formula	symmetry	system	theory	remark	result
bare Cu2O(111)	-	ligand transfer O* + SOCl2 → O-SOCl* + Cl*, which hands Cl to a top Cu atom (originally bonded to 1 O), 1.24 nm² cell	r2SCAN+rVV10	its electronic state is in doubt; the path was followed in a higher electronic state; the saddle covers only a later part of the step; the saddle may be that of another motion	zero-point correction to the activation barrier (from the start of the path) -0.02 eV
N2H4 adsorbed on Ir(111) precovered with 11.6 F per nm²	-	1.03 nm² cell	rev-vdW-DF2	-	shortest bond from adsorbate N to surface Ir 2.11 Å; longest N-H bond length within the adsorbate 1.04 Å; N-N bond length within the adsorbate 1.48 Å
reaction MoCl2* + H* → MoCl* + HCl* on the Mo(321) surface	-	-	harmonic transition-state theory on r2SCAN+rVV10//rev-vdW-DF2	the same calculation in rev-vdW-DF2 missed its lab check on barriers; the barrier may be far too high, as the path may not begin at the reactant's lowest pose; probably too high; only an estimate, as no saddle converged	log10 of the forward rate constant in s⁻¹ (200 °C, per site at unit coverages) -16.7; log10 of the forward rate constant in s⁻¹ (300 °C, per site at unit coverages) -11.1; log10 of the forward rate constant in s⁻¹ (400 °C, per site at unit coverages) -7.1; log10 of the backward rate constant in s⁻¹ (300 °C, per site at unit coverages) 10.5
bare Ru(0001)	-	C atom (in CH3; bonded to 3 H, and to 3 Ru of the surface; one of 2 alike) of reacted AlMe3 (split into CH3Al (on Ru) and 2 × CH3 (on Ru)), coverage 0.99 per nm²	r2SCAN on r2SCAN+rVV10 geometries	other products may be lower	Bader charge of C (ground state) -0.46 e; Bader charge of C (with the core hole, counting its charge) -1.19 e; adsorbate's gain of Bader electrons with the core hole (which overstates the charge transfer) 0.71
indium gallium oxide (amorphous, 2 In per 1 Ga)	-	O atom (bonded to 1 In and 3 Ga; 2.69 Å from the defect) at interstitial H (charge +1; as a hydroxyl; nearest metals Ga at 2.5 Å, Ga at 2.6 Å, In at 2.7 Å, In at 2.8 Å and In at 2.9 Å)	r2SCAN	such values missed their lab check; a learned potential made the glass	quadrupole coupling C_Q of ¹⁷O -2.56 MHz; field-gradient asymmetry η 0.80
a regular O atom near the interface of amorphous Al2O3 on amorphous In3GaZn2O8	-	2.3 Å into the amorphous In3GaZn2O8 from interface 1, total charge +1, reaction: O-H → H on another O, sought towards the channel's middle	HSE06	one path at one site in one model; an end point may not be fully relaxed; the reactants have a lower arrangement; not checked against measurements	forward barrier 0.12 eV; reaction energy (final less initial state) -0.81 eV
Al7BN8	Cm, No. 8	vanadium incorporated on the Al sublattice, an ordered alloy, on the 4b site with 4 N neighbours at a mean 1.90 Å	HSE06	this method missed its lab check on levels	emission width at 300 K (electron capture at charge +1) 0.69 eV
(311) TB in β-Ga2O3	-	-	r2SCAN	from thin grains and few k-points, so it can be tenths of an eV off; a lower structure may exist	highest occupied level relative to the bulk valence band maximum 0.08 eV; lowest empty level relative to the bulk conduction band minimum -0.22 eV
ZnEt2 adsorbed on bare MgO(100)	-	coverage 0.71 per nm², intact	r2SCAN+rVV10	-	deformation energy of the surface 0.12 eV; deformation energy of the adsorbate 0.39 eV; interaction energy of the deformed adsorbate and surface -1.45 eV; nonlocal dispersion term of the adsorption energy -0.38 eV
amorphous 3:1:2 indium-gallium-zinc oxide	-	O atom (bonded to 2 Ga and 1 Zn; 3.98 Å from the defect) at an O vacancy (charge 0; the missing O was bonded to 1 In, 1 Ga and 2 Zn; nearest metals Ga at 1.7 Å, In at 1.9 Å, Zn at 2.4 Å, Zn at 2.9 Å and Zn at 2.9 Å)	HSE06 on r2SCAN geometries	such values missed their lab check; a learned potential made the glass; includes a lasting rearrangement of the glass	quadrupole coupling C_Q of ¹⁷O 5.75 MHz
orthorhombic Pca2_1 ZrO2 with La and Al on 3.12% and 3.12% of the cation sites and compensating V_O on 1.56% of the O sites	-	stress-free, one quasi-random Zr30LaAlO63 cell, uniform polarization reversal through the tetragonal structure	LDA	not checked against measurements	switching barrier 25.3 meV per formula unit; energy of the reversed state relative to the start, with the dopants left in place 18.6 meV per formula unit; spontaneous polarization (half the charge switched along c) 50.0 μC/cm²
(111)-oriented bixbyite In2O3 with a bare surface	-	surface In atom (bonded to 5 O, and to Cl of the adsorbate; 1.0 Å below the adsorbate-free surface's top heavy atom; one of 2 alike) beside reacted SiMe3Cl (split into C3H9Si (on O) and Cl (on In)), coverage 0.56 per nm²	r2SCAN on r2SCAN+rVV10 geometries	other products may be lower	Bader charge of In (ground state) 1.91 e; Bader charge of In (with the core hole, counting its charge) 2.32 e